Computed values

1. In0.25Al0.75P/AlAs0.125P0.875 on GaAs(001): HSE06 + SOC electron barrier from the first layer into the second -0.183 eV, hole barrier from the first layer into the second -0.001 eV, computed first layer's gap 2.049 eV, computed second layer's gap 1.864 eV
2. Nb4AlC3 (0001) on top of tungsten disilicide (001): r2SCAN+rVV10 work of separation 4.50 J/m², shortest distance across 2.43 Å, contact potential -0.03 eV
3. RuAl2 (001)/lithium selenide (110) interface: r2SCAN+rVV10 with HSE06 band edges valence offset (film less substrate) 2.65 eV, conduction offset (film less substrate) -0.44 eV
4. P63/mmc V2AlC(0001) on F-43m BAs(110): r2SCAN+rVV10 (remark: this method failed a lab check: work of separation) work of separation 3.59 J/m²
5. GaP0.3125Sb0.6875/In0.4375Al0.5625As on InP(001): HSE06 + SOC hole barrier from the first layer into the second 0.775 eV, computed second layer's gap 1.528 eV
6. gold (111) in contact with anti-CdI2-structured tantalum hemicarbide (0001): r2SCAN+rVV10 work of separation 4.22 J/m², contact angle 0 degrees, spacing 2.18 Å
7. In0.0625Ga0.9375As0.625Sb0.375/gallium arsenide heterojunction, (001) orientation, at the in-plane lattice constant of AlAs0.875Sb0.125: HSE06 + SOC electron barrier from the first layer into the second -0.064 eV, hole barrier from the first layer into the second 0.435 eV, computed first layer's gap 0.742 eV, computed second layer's gap 1.112 eV
8. crystalline Pt3W on amorphous ZrO2 with 7 O/nm² between them: DFT (r2SCAN) (remark: a learned potential made the glass) work function of the parted electrode 6.451 eV, unrelaxed work of separation 2.573 J/m²